DFT results

compound, space group, system, observed, functional, remark, result
Hg₂SiGeP₄, I4̄, -, -, DFT (PBEsol), -, lowest optical phonon at the zone centre (negative if imaginary) 41.23 cm⁻¹
Ca₃SeTe₂, Immm, -, -, rev-vdW-DF2, -, formation energy -1.85 eV/atom
CsIn₅Bi₂, P3m1, -, -, HSE03, -, calculated band gap 0.00 eV
Y₃Zr, Pm3̄m, -, -, DFT-LDA, -, volume 26.8 Å³/atom
Ge2MgS2Te, P3m1, -, -, DFT (PBEsol), -, volume 21.3 Å³/atom
CaO, P63/mmc, -, CaO (Fm-3m): band gap = 7.0 eV, MGGAC, -, calculated band gap 3.90 eV
BaV2O6, C2/m, -, -, GAM, -, volume 18.4 Å³/atom
BaSrZr₂O₆, Imm2, -, -, DFT (r2SCAN), -, mean electronic relative permittivity 4.368; long-wavelength refractive index (mean over directions) 2.090
La₂Cu₂SbP, P6̄m2, on the lattice of La2Pt2SbP, -, revTPSS, -, density of states within about 0.2 eV of the Fermi level 0.886 states/eV per atom
RaZrO3, Pm-3m, -, -, DFT (r2SCAN), -, mean electronic relative permittivity 4.558; long-wavelength refractive index (mean over directions) 2.135; birefringence (extraordinary less ordinary index) 0.000
NaBe₄P₃, R3̄m, -, -, DFT (r2SCAN), -, hole mass (harmonic mean over directions) 0.437 m_e
Hf₆SeS₅, P6̄2m, -, -, LAK, -, density of states within about 0.4 eV of the Fermi level 0.291 states/eV per atom
TiBiS₂, P6̄m2, -, -, DFT (PBEsol), -, volume 21.0 Å³/atom
Hg3Zn3Se5Te, P3m1, -, -, DFT (PBEsol), -, lowest optical phonon at the zone centre (negative if imaginary) 18.27 cm⁻¹
ScZr₃, Pmm2, -, -, MACE-MPA-0 (machine-learned potential), -, bulk modulus 80 GPa
Fe2Ga2S5, P-3m1, -, -, DFT-LDA, not the ground state, magnetic moment 0.76 μB/atom